DFT results

| compound | case | functional | remark | lowest Eb, metal-bound H → OH, single hop, charge +1 [eV] | min. hopping barrier (single hop), H moving among metals, charge state +1 [eV] |
|---|---|---|---|---|---|
| H at an O vacancy site in amorphous Sn Zn oxide with Sn and Zn in the atomic ratio 1:2 | site mean | r²SCAN | a learned potential made the glass; not checked against measurements | 0.96 | 1.72 |